First-principles data

r2SCAN meta-GGA run on Zr5Mn4Ni intermetallic [No. 123] finished: σ_abs/V for a small spherical nanoparticle in water at λ = 400–700 nm = 16 μm²/μm³, σ_abs/V for a small spherical nanoparticle in water at λ = 700–1350 nm = 4.2 μm²/μm³
r2SCAN+U run on BaSrFe4O8 [Cmc21] finished: NN Fe–O separation = 1.84 angstrom, NN Sr–O separation = 2.55 angstrom, NN Ba–O separation = 2.67 angstrom
r2SCAN meta-GGA run on YZr3Rh4 [R-3m] finished: mean Bader atomic volume of yttrium = 15.7 Å³, mean Bader atomic volume of zirconium = 13.8 Å³, mean Bader atomic volume of rhodium = 23.5 Å³
r2SCAN meta-GGA run on Zr3TaC2N2 [R-3m] finished: reflectance trough wavelength = 450 nm, reflectance at the dip = 15 %
r2SCAN+U+rVV10 shifted to the HSE06 gap run on iron hafnium bromide FeHfBr6 [No. 15] finished: photon energy at which the direct absorption coefficient reaches 1 μm⁻¹ = 3.60 eV, computed energy difference ΔE (absorption onset minus band gap) = 0.17 eV, photon energy at which the direct absorption coefficient reaches 10 μm⁻¹ = 4.03 eV, coefficient of direct absorption for 589 nm light = 0.00 per μm, η_max of an ideal 0.5 μm thick solar cell (direct transitions only) = 0.8 %
r2SCAN+rVV10 run on C12H10Br2HgN2 [P-1] finished: average Bader charge of N = -1.31 e, average Bader charge of H = 0.09 e, average Bader charge of Hg = 0.81 e, average Bader charge of C = 0.16 e, average Bader charge of Br = -0.51 e
r2SCAN meta-GGA run on manganese palladium silicide MnPdSi [No. 189] finished: volume dependence of the magnetic moment, ∂ln m/∂ln V = 0.63, bulk modulus B = 142 GPa
r2SCAN meta-GGA run on silver palladium tin fluoride AgPdSn2F11 [No. 12] finished: Vzz(Ag) = 6.44 ×10²¹ V/m², EFG asymmetry parameter η at the Ag site = 0.68, Vzz(Sn) = -10.6 ×10²¹ V/m², EFG asymmetry parameter η at the Sn site = 0.79